Calculated properties

Calculations on the reaction O-SiH2(NHtBu)* + O3 → O-SiH(NHtBu)(OOOH)* (oxidant's insertion; following O-H* + SiH2(NHtBu)2 → O-SiH2(NHtBu)* + tBuNH2; the grafted Si is bonded to one O of the surface) on OH-terminated α-cristobalite SiO2(101), 4.9 single SiOH/nm² (1.63 nm² surface cell) with HSE06-D3(BJ)//r2SCAN+rVV10 (remark: not checked against measurements; one determinant describes ozone poorly) yield a ΔE‡ (from the adsorbed state) of 0.26 eV, a transition state energy with respect to the isolated reactants of 0.06 eV, a reverse barrier of 3.80 eV and an overall reaction barrier, maximum energy rise from any state to a subsequent state of 0.26 eV.